DFT results

H penetration into NiAl(110) (Al/Ni termination) (θ_H = 1.4 atoms/nm², lowest subsurface minimum ≤ 2.15 Å deep → lowest minimum 2.15–4.3 Å deep, tunneling excluded) was studied in r²SCAN+rVV10 + harmonic transition-state theory on rescaled rev-vdW-DF2 geometries and vibrations (remark: not checked against measurements), where its log10 of the rate constant in s⁻¹ (200 °C) equals 6.0, its log10 of the rate constant in s⁻¹ (300 °C) equals 7.2 and its log10 of the rate constant in s⁻¹ (400 °C) equals 8.1.

Within scalar-relativistic ωB97M-V, the Si + V system (two neutral atoms in free space) (lowest state found, E(AB) − E(A) − E(B)) (remark: not checked against measurements) is found to have an interaction energy (0.15 Å apart) of 11084.0 eV, an interaction energy (0.2 Å apart) of 6339.0 eV, an interaction energy (0.25 Å apart) of 4025.5 eV, an interaction energy (0.3 Å apart) of 2739.1 eV, an interaction energy (0.35 Å apart) of 1864.2 eV and an interaction energy (0.4 Å apart) of 1302.6 eV.

Ti at the coincidence interface of Al(111) with Ti-terminated TiN(111) (one solute atom per 0.90 nm², matched at 13:12 surface cells, rotated by 16.1°, TiN strained by -1.7% and -1.7%) was studied in r2SCAN meta-GGA (remark: this method missed its lab check; an idealized interface, with no sites tried inside the TiN; may depend on the cell's size; the fracture surfaces are metastable; the conductor would break within itself first), where its Rice-Wang change in the work of separation per solute atom (negative if embrittling) (solute on the Al fracture surface) equals 0.19 eV and its change in the work of separation per area (solute on the Al fracture surface) equals 0.03 J/m².

single Sn atom on free-standing graphene with a six-atom vacancy (one ring removed) whose 6 edge atoms are each terminated by one H (where the atom settles on the sheet) was studied in r²SCAN+rVV10 (remark: this method missed its lab check), where its distance from the sheet's mid-plane equals 1.90 Å.